compound & symmetry & system & method & average volume per atom [Å³ per atom] \\
\hline
Ge2SSeTe2 & P3m1 & - & LDA & 22.6 \\
SrPbSn2O6 & R3 & -0.8% uniaxial strain along [0001] & PBEsol & 14.9 \\